We ran ωB97M-V//ωB97X-D3(BJ) on the vapor-phase elimination of atomic F from SnF2 to give SnF (remark: not checked against measurements) and found that its 0 K bond dissociation energy is 5.21 eV. When the gas-phase dissociation HCOOH → O2CH + H (parent molecule: formic acid) is calculated with B2GP-PLYP-D3(BJ)//ωB97X-D3(BJ) (remark: not checked against measurements), the 0 K bond dissociation energy is 4.78 eV.